Calculated properties

At the GGA-PBEsol level, neutral antisite Ge on the Te sublattice (site 2 of 2) in Ge7SeTe6 (space group R3, no. 146) (simulation box of 28 atoms) shows a computed widest gap in the density of states around EF of 0.307 eV and a computed HOMO-LUMO gap of 0.000 eV.
According to r2SCAN+rVV10, substitutional C on the Ge site (site 2 of 3) in ordered Sn0.2Si0.3Ge0.5 (space group C2, no. 5) (doped with 20% carbon) has a computed widest gap in the density of states around EF of 0.471 eV and a computed HOMO-LUMO gap of 0.471 eV.